DFT results

| Formula | Symmetry | Case | Theory | Remark | Result |
|---|---|---|---|---|---|
| BiSb3Te6 | R3m | mobile holes (h⁺) | HSE06 + SOC | - | Seebeck coefficient at 900 K and a carrier concentration of 1e+18 cm⁻³ 57 μV/K; Seebeck coefficient at 900 K and a carrier concentration of 1e+19 cm⁻³ 95 μV/K; Seebeck coefficient at 900 K and a carrier concentration of 1e+21 cm⁻³ 76 μV/K |
| In2Bi2Se5 | P-3m1 | mobile holes (h⁺) | r2SCAN + SOC | The undoped crystal's own electrons and holes change the coefficient by 10 μV/K or more up to 10²⁰ per cm³ at 300 K, up to 10²¹ at 600 K and up to 10²¹ at 900 K, and the second set's often at heavier doping and lower temperature too. Those values, of which some even have their sign reversed, hang on the overlap, and on giving electrons and holes the same relaxation time. r2SCAN can close a real gap. HSE06 gives these bands no gap | Seebeck coefficient at 900 K and a carrier concentration of 1e+18 cm⁻³ -3 μV/K; Seebeck coefficient at 900 K and a carrier concentration of 1e+20 cm⁻³ 1 μV/K |
| Bi2CaF12 | P-1 | mobile holes (h⁺) | HSE06 + SOC | The holes are so heavy that they may hop rather than move in bands, which the calculation assumes | Seebeck coefficient at 900 K and a carrier concentration of 1e+18 cm⁻³ 942 μV/K; Seebeck coefficient at 900 K and a carrier concentration of 1e+19 cm⁻³ 744 μV/K; Seebeck coefficient at 900 K and a carrier concentration of 1e+20 cm⁻³ 546 μV/K; Seebeck coefficient at 900 K and a carrier concentration of 1e+21 cm⁻³ 347 μV/K |
| AuCuTeSe3 | P21/m | electron carriers | HSE06 + SOC | - | Seebeck coefficient at 900 K and a carrier concentration of 1e+21 cm⁻³ -69 μV/K |
| Be2TlF5 | C2/c | electron carriers | r2SCAN + SOC | - | Seebeck coefficient at 900 K and a carrier concentration of 1e+21 cm⁻³ -72 μV/K |
| NaLi3Si6 | Pnma | holes | r2SCAN + SOC | The undoped crystal's own electrons and holes change the coefficient by 10 μV/K or more up to 10¹⁸ per cm³ at 300 K, up to 10¹⁹ at 600 K and up to 10²⁰ at 900 K, and the second set's often at heavier doping and lower temperature too. Those values hang on the gap, and on giving electrons and holes the same relaxation time. r2SCAN usually makes a gap too narrow. HSE06 gives these bands a gap of 0.47 eV | Seebeck coefficient at 900 K and a carrier concentration of 1e+18 cm⁻³ 13 μV/K; Seebeck coefficient at 900 K and a carrier concentration of 1e+19 cm⁻³ 54 μV/K |
| CdMg4Te5 | P3m1 | electron carriers | HSE06 + SOC | - | Seebeck coefficient at 900 K and a carrier concentration of 1e+18 cm⁻³ -400 μV/K; Seebeck coefficient at 900 K and a carrier concentration of 1e+19 cm⁻³ -204 μV/K; Seebeck coefficient at 900 K and a carrier concentration of 1e+20 cm⁻³ -75 μV/K |
| TiSe5 | Cmcm | mobile holes (h⁺) | r2SCAN + SOC | The undoped crystal's own electrons and holes change the coefficient by 10 μV/K or more up to 10¹⁹ per cm³ at 300 K, up to 10¹⁹ at 600 K and up to 10²⁰ at 900 K, and the second set's often at heavier doping and lower temperature too. Those values, of which some even have their sign reversed, hang on the gap, and on giving electrons and holes the same relaxation time. r2SCAN usually makes a gap too narrow | Seebeck coefficient at 900 K and a carrier concentration of 1e+18 cm⁻³ 0 μV/K |